First-principles data

Cu3Ni (space group No. 194) | r2SCAN | ρ_calc: 9.286 g/cm³ | average nearest-neighbor distance: 2.496 Å | lattice parameter a: 5.012 Å | c: 4.099 Å | ⟨d⟩ from the Ni site to its 12 NNs: 2.505 Å
InNbTi2 (space group No. 225) | rMS-RPBEl | electronic density of states near the Fermi level (within about 0.2 eV): 0.868 states/eV per atom | Fermi velocity averaged over the Fermi surface: 3.623 10⁵ m/s
Hg4MgSTe4 (space group No. 44), under uniaxial strain of -1% in the [001] direction | N12 | softest optical mode frequency at q = 0 (negative if unstable): 13.89 cm-1
In5PSb4 (space group No. 82) | PET-OMat-S+D3(BJ) (machine-learned potential) | isotropic shear modulus μ (Hill approximation): 20.23 GPa | polycrystalline Young's modulus (Hill): 52.81 GPa | elastic stiffness coefficient c11: 66.88 GPa | elastic stiffness coefficient c12: 31.44 GPa | elastic stiffness coefficient c13: 37.25 GPa | elastic stiffness coefficient c33: 61.59 GPa